Calculated properties

melt-quenched amorphous InGaZnO4 (quench rate 270 K/ps), Zn atom (bonded to 4 O; 3.07 Å from the defect) at interstitial H (charge +1; as a hydroxyl; nearest metals Zn at 2.3 Å, In at 2.5 Å, Zn at 2.8 Å, In at 2.9 Å and Zn at 3.1 Å) by LAK on r²SCAN geometries (remark: such values missed their lab check; a learned potential made the glass) => quadrupole coupling C_Q of ⁶⁷Zn -20.8 MHz